Computed values

Crystal & Symmetry & Functional & Remark & Enthalpy of mixing ΔH$_{mix}$ from the P-43m end members Ca$_4$SiBr$_4$ and Ca$_4$SiI$_4$ [meV per atom] \\
\hline
Ca$_4$SiIBr$_3$ & P-43m, #215 & LDA & doubtful: the cell and its end members may not have kept one structure & 37.86 \\